Computed values

LDA gives a neutral vacancy on the aluminum sublattice (V(Al)) (site 3 of 4) in CuAl7 [R-3m] (32-atom cell) a density of states N(E) averaged over approximately E_F ± 0.4 eV of 0.389 states/eV per atom.
r²SCAN gives a neutral vacancy on the ruthenium sublattice (V(Ru)) in ZrRuNiSi2 [I-4m2] (25-atom cell) a density of states N(E) averaged over approximately E_F ± 0.4 eV of 0.430 states/eV per atom.
PBEsol gives Ti2CuAl [Pmmm] a density of states N(E) averaged over approximately E_F ± 0.4 eV of 0.948 states/eV per atom.
PBEsol predicts that a neutral vacancy on the titanium sublattice (V(Ti)) in Ti2CN [R-3m] (28-atom cell) has a density of states N(E) averaged over approximately E_F ± 0.4 eV of 0.215 states/eV per atom.
PBEsol gives Fe3NiB4 [Pm] a density of states N(E) averaged over approximately E_F ± 0.4 eV of 0.652 states/eV per atom, a spin polarization near E_F of -50.55 %, a highest spin moment of any atom of 0.890 μ_B and an excess enthalpy over a mechanical mixture of Pnma FeB and Pnma NiB of -15.58 meV per atom.
PBE gives a niobium-on-antimony substitution (Nb(Sb)) in costibite (CoSbS) (1 in 8) a density of states N(E) averaged over approximately E_F ± 0.4 eV of 0.206 states/eV per atom.
BLYP gives a neutral vacancy on the lithium sublattice (V(Li)) (site 1 of 2) in LiAg [P3m1] (36-atom cell) a density of states N(E) averaged over approximately E_F ± 0.4 eV of 0.318 states/eV per atom.
LDA predicts that TaNBr [P3m1] has a density of states N(E) averaged over approximately E_F ± 0.4 eV of 0.398 states/eV per atom.
PBE gives a neutral vacancy on the niobium sublattice (V(Nb)) in TiNb [Cmmm] (32-atom cell) a density of states N(E) averaged over approximately E_F ± 0.4 eV of 1.644 states/eV per atom.
SCAN gives a tin-on-silicon substitution (Sn(Si)) in Co3NiSi8 [Pm-3m] (1 in 16) a density of states N(E) averaged over approximately E_F ± 0.4 eV of 0.238 states/eV per atom.
r²SCAN gives a neutral vacancy on the selenium sublattice (V(Se)) (next to 3 W) in TaW2SnSe3S5 [P3m1] (48-atom cell) a density of states N(E) averaged over approximately E_F ± 0.4 eV of 0.304 states/eV per atom.
PBE gives an aluminum-on-tin substitution (Al(Sn)) (site 2 of 2) in Pd3Mg3Sn2 [Pmm2] (25% Al) a density of states N(E) averaged over approximately E_F ± 0.4 eV of 0.314 states/eV per atom.
PBE predicts that a neutral silicon interstitial (Si(i)) in Ti3Ta3C4Si2 [P3m1] (48-atom cell) has a density of states N(E) averaged over approximately E_F ± 0.4 eV of 0.395 states/eV per atom.
PBE gives Hf2CSn MAX phase a density of states N(E) averaged over approximately E_F ± 0.4 eV of 0.359 states/eV per atom.
LDA predicts that a neutral O vacancy in rutile MoO2 [P42/mnm] (24-atom cell) has a density of states N(E) averaged over approximately E_F ± 0.4 eV of 0.669 states/eV per atom, a spin polarization near E_F of 3.01 %, a total spin magnetic moment of the cell of 4.782 μ_B and a highest spin moment of any atom of 1.131 μ_B.
LDA predicts that Nb substituting for W in Ta2W2CN3 [Cmm2] (1 in 8) (remark: doubtful) has a density of states N(E) averaged over approximately E_F ± 0.4 eV of 0.188 states/eV per atom.
r²SCAN+rVV10 predicts that a carbon-on-nitrogen substitution (C(N)) (next to 2 Ta and 4 W) in TaWN2 [Pmm2] (8.33% C) has a density of states N(E) averaged over approximately E_F ± 0.4 eV of 0.339 states/eV per atom.
PBE+D3(BJ) gives a bismuth-on-copper substitution (Bi(Cu)) in CaCuO2 [P4/mmm] (1 in 8) a density of states N(E) averaged over approximately E_F ± 0.4 eV of 0.165 states/eV per atom.
GFN1-xTB (tight binding) predicts that a neutral carbon-on-silicon antisite (C(Si)) (site 1 of 3) in SiC [Imm2] (30-atom cell) has a density of states N(E) averaged over approximately E_F ± 0.4 eV of 0.078 states/eV per atom.
r²SCAN gives a phosphorus-on-germanium substitution (P(Ge)) in Si4Ge3C [P-43m] (1 in 24) a density of states N(E) averaged over approximately E_F ± 0.4 eV of 0.079 states/eV per atom.
LDA predicts that Se substituting for S in Co3S4 [Fd-3m] (6.25% Se) has a density of states N(E) averaged over approximately E_F ± 0.4 eV of 0.538 states/eV per atom.
r²SCAN gives Al substituting for Si (next to 4 Si) in Sn2GeSi5 [R3m] (1 in 20) a density of states N(E) averaged over approximately E_F ± 0.4 eV of 0.131 states/eV per atom.
PBEsol gives a cadmium-on-mercury substitution (Cd(Hg)) in CaHgBi [F-43m] (1 in 8) a density of states N(E) averaged over approximately E_F ± 0.4 eV of 0.548 states/eV per atom.
PBEsol predicts that an aluminum-on-silicon substitution (Al(Si)) in CaMnSi [P4/nmm] (25% Al) has a density of states N(E) averaged over approximately E_F ± 0.4 eV of 0.770 states/eV per atom, a spin polarization near E_F of -28.19 %, a total spin magnetic moment of the cell of 8.113 μ_B and a highest spin moment of any atom of 2.000 μ_B.
PBE predicts that a neutral titanium-on-cobalt antisite (Ti(Co)) (site 2 of 2) in TiMoCo6 [P-6m2] (24-atom cell) has a density of states N(E) averaged over approximately E_F ± 0.4 eV of 1.047 states/eV per atom, a spin polarization near E_F of -4.02 % and a highest spin moment of any atom of 0.471 μ_B.
r²SCAN+D3(BJ)-ATM gives DyLaRu6BC3 [P-6m2] (remark: doubtful: the cell isn't fully relaxed) a density of states N(E) averaged over approximately E_F ± 0.4 eV of 1.062 states/eV per atom, a spin polarization near E_F of -58.47 % and a highest spin moment of any atom of 4.905 μ_B.
GFN1-xTB (tight binding) predicts that NaLiTi4O8 [F-43m] has a density of states N(E) averaged over approximately E_F ± 0.4 eV of 0.536 states/eV per atom, a shear modulus (VRH average) of 34.70 GPa, an aggregate Young's modulus Y (VRH) of 95.82 GPa, a highest Γ-point phonon frequency of the simulation cell of 681.9 cm⁻¹, an excess enthalpy over a mechanical mixture of I41/amd LiTi2O4 and I41/amd NaTi2O4 of 10.81 meV per atom and a Hill-averaged Poisson ratio of 0.381.
LDA (VWN) gives MnP-type PdGe [Pnma] a density of states N(E) averaged over approximately E_F ± 0.4 eV of 0.271 states/eV per atom.
PBE predicts that TiNbAl6 [C2/m] has a density of states N(E) averaged over approximately E_F ± 0.4 eV of 0.320 states/eV per atom.
SCAN gives SrAu5 [P6/mmm] a density of states N(E) averaged over approximately E_F ± 0.4 eV of 0.326 states/eV per atom.
AM05 predicts that a neutral interstitial hydrogen atom (H(i)) in NaPt3B [P6/mmm] (30-atom cell) has a density of states N(E) averaged over approximately E_F ± 0.4 eV of 0.279 states/eV per atom.
PBEsol gives a selenium-on-bismuth substitution (Se(Bi)) in CaCdBiF [P4/nmm] (1 in 8) a density of states N(E) averaged over approximately E_F ± 0.4 eV of 0.131 states/eV per atom.